Calculated properties

compound; symmetry; theory; result
tetragonal GaAlTeO6; P42nm; DFT (r2SCAN); "Kurtz–Perry effective second-harmonic generation coefficient dKP 0.35 pm/V; largest second-harmonic generation d coefficient for all-parallel polarisations 0.58 pm/V; Miller δ 0.016 pm/V"
TeSe2; P21; DFT (r2SCAN); "Kurtz–Perry effective second-harmonic generation coefficient dKP 192 pm/V; largest second-harmonic generation d coefficient for all-parallel polarisations 372 pm/V; Miller δ 0.168 pm/V"
ferroelectric LiNbO3; R3c; DFT (r2SCAN); "Kurtz–Perry effective second-harmonic generation coefficient dKP 13.5 pm/V; largest second-harmonic generation d coefficient for all-parallel polarisations 23.4 pm/V; Miller δ 0.227 pm/V"
orthorhombic BaSr2MoN4; Pmn21; DFT (r2SCAN); "Kurtz–Perry effective second-harmonic generation coefficient dKP 8.89 pm/V; largest second-harmonic generation d coefficient for all-parallel polarisations 14.0 pm/V; Miller δ 0.137 pm/V"
monoclinic TlVO2(SO4)·3H2O; P21; DFT (r2SCAN); "Kurtz–Perry effective second-harmonic generation coefficient dKP 2.75 pm/V; largest second-harmonic generation d coefficient for all-parallel polarisations 4.68 pm/V; Miller δ 0.341 pm/V"
tetragonal MgInGaTe4; I-4; DFT (r2SCAN); "Kurtz–Perry effective second-harmonic generation coefficient dKP 64.0 pm/V; largest second-harmonic generation d coefficient for all-parallel polarisations 87.4 pm/V; Miller δ 0.207 pm/V"
defect chalcopyrite ZnAl2Se4; -; DFT (r2SCAN); "Kurtz–Perry effective second-harmonic generation coefficient dKP 12.4 pm/V; largest second-harmonic generation d coefficient for all-parallel polarisations 17.0 pm/V; Miller δ 0.125 pm/V"
tetragonal ZnBeTe2; P-4m2; DFT (r2SCAN); "Kurtz–Perry effective second-harmonic generation coefficient dKP 19.5 pm/V; largest second-harmonic generation d coefficient for all-parallel polarisations 26.6 pm/V; Miller δ 0.076 pm/V"
monoclinic TiRhSn; Cm; DFT (r2SCAN); "Kurtz–Perry effective second-harmonic generation coefficient dKP 203 pm/V; largest second-harmonic generation d coefficient for all-parallel polarisations 367 pm/V; Miller δ 0.015 pm/V"
tetragonal NaMg4V3O12; I-42d; DFT (r2SCAN); "Kurtz–Perry effective second-harmonic generation coefficient dKP 0.91 pm/V; largest second-harmonic generation d coefficient for all-parallel polarisations 1.25 pm/V; Miller δ 0.062 pm/V"
rhombohedral BiInO3; R3c; DFT (r2SCAN); "Kurtz–Perry effective second-harmonic generation coefficient dKP 7.79 pm/V; largest second-harmonic generation d coefficient for all-parallel polarisations 10.1 pm/V; Miller δ 0.096 pm/V"
orthorhombic BaCaMgSbP; Cmc21; DFT (r2SCAN); "Kurtz–Perry effective second-harmonic generation coefficient dKP 14.3 pm/V; largest second-harmonic generation d coefficient for all-parallel polarisations 34.5 pm/V; Miller δ 0.038 pm/V"
MoTe2; P-6m2; DFT (r2SCAN); "Kurtz–Perry effective second-harmonic generation coefficient dKP 5.83 pm/V; largest second-harmonic generation d coefficient for all-parallel polarisations 8.44 pm/V; Miller δ 0.002 pm/V"
cubic Y3Au3Sb4; I-43d; DFT (r2SCAN); "Kurtz–Perry effective second-harmonic generation coefficient dKP 123 pm/V; largest second-harmonic generation d coefficient for all-parallel polarisations 168 pm/V; refractive index n 4.757; Miller δ 0.012 pm/V"
CaMo2O7; P21; DFT (r2SCAN); "Kurtz–Perry effective second-harmonic generation coefficient dKP 0.26 pm/V; largest second-harmonic generation d coefficient for all-parallel polarisations 0.46 pm/V; Miller δ 0.046 pm/V"
monoclinic MgBe2S3; Cc; DFT (r2SCAN); "Kurtz–Perry effective second-harmonic generation coefficient dKP 1.82 pm/V; largest second-harmonic generation d coefficient for all-parallel polarisations 2.67 pm/V; Miller δ 0.041 pm/V"